Calculated properties

At the r2SCAN level, VNbTa2Se16 (I422) (remark: doubtful: it includes the strain energy of another functional's geometry) shows a formation energy of -0.53 eV/atom.